Ge_In with added H near the a-HfO$_2$/a-In$_2$O$_3$ interface, 3.1 Å into the amorphous In2O3 from interface 1 by DFT (r2SCAN) (remark: one site in one model; the glass itself may hold the carrier; the same calculation in HSE06 missed its lab check) -> +4/+2 trap level above the valence band edge of amorphous In$_2$O$_3$ 0.56 eV